Simulation summary

Calculations on ordered In0.5Al1.5O3 [Cm, No. 8] with MACE-MPA-0 (machine-learned potential) yield a lowest optical phonon frequency at Γ (imaginary shown as negative) of 119.7 cm^-1.
With DFT (r2SCAN), we obtain for a sheet of ZrS2 (+0.75% biaxial strain in its plane) a lowest optical phonon frequency at Γ (imaginary shown as negative) of 155.6 cm^-1.
With rigid-ion Morse (force field), we obtain for ordered Ca0.5Sr0.5SnO3 [Amm2, No. 38] a lowest optical phonon frequency at Γ (imaginary shown as negative) of -29.96 cm^-1.
Calculations on VTa5C6 [P-3m1, No. 164] with PET-OMAD-S (machine-learned potential) yield a lowest optical phonon frequency at Γ (imaginary shown as negative) of 71.55 cm^-1.